DFT results

r2SCAN meta-GGA gives Co₂Nb₂Zn (P4/mbm, No. 127) an interband ε_2 averaged over 800–2500 nm of 40.
r2SCAN meta-GGA gives AlCuTb (P-62m, No. 189) an atomic volume of 19.0 Å³/atom.